Formula, Symmetry, System, Functional, Remark, Result, experiment
Pt₂SeSTe₂, -, sheet, HSE06@PBE, doubtful, ionization potential 6.12 eV, -
1T-VTe2, P-3m1, -, PBE+D3(BJ), -, cell parameter a 3.575 Å; c-axis length 6.349 Å; crystal density 7.234 g/cm3; ⟨d_NN⟩ 2.676 Å; average spacing between neighboring layers 6.349 Å, "a = 3.689, c = 6.405 Å (CdI2 type)"
Ga2AlBAs4, P3m1, "(11-20) surface, 5.8 Å film", r²SCAN, -, calculated minimum vertical band gap 0.530 eV, -
Al3Se2S, -, sheet, PET-OMAD-S (machine-learned potential), -, formation energy per atom -0.72 eV atom⁻¹, -
Ta4Fe4BiSb3, P-43m, -, PBEsol, -, volume per atom 17.3 A^3/atom, -
NiCu₂, "Fm3̄m, cubic", -, SevenNet-l3i5 (machine-learned potential), -, volume per atom 13.7 A^3/atom, -
GaB₃P₄, "P4̄3m, cubic", -, PBE, -, calculated widest band gap in the vicinity of the Fermi level 0.402 eV; calculated highest occupied to lowest unoccupied eigenvalue gap 0.402 eV, -
ordered GaP₀.₄As₀.₆, "Imm2, orthorhombic", -, PBEsol, -, wavenumber of the lowest-lying optical phonon at the Brillouin zone centre (negative if imaginary) 64.40 cm⁻¹, -
β-HgS, F-43m, -, LDA, -, bulk elastic modulus 65 GPa, "HgS (cinnabar): bulk modulus 19.4 GPa (isothermal, powder XRD)"
SbSe₂₆, "C2, monoclinic", -, PBEsol, -, cell parameter a 12.63 Å; b-axis length 12.35 Å; c-axis length 8.643 Å, -
rock salt SnTe, "Fm3̄m, cubic", "(001) facet, 15.7 Å film", PBE, -, ionization potential 4.03 eV, -
fcc Hf, -, "neutral vacancy, 27-atom cell, from the pure elements", PBE, -, defect formation enthalpy ΔH_f 2.02 eV, "Hf (α (hcp), P63/mmc): vacancy formation energy 2.45 eV"